Crystal & Case & Functional & Remark & C_Q(¹¹⁵In) [MHz] \\
\hline
a-InZnO (In:Zn = 5:1) & In atom (bonded to 6 O at 2.03 to 2.55 Å), undefected host, quenched structure no. 3 & LAK on r²SCAN geometries & such values missed their lab check, which had only other elements; a learned potential made the glass & -238 \\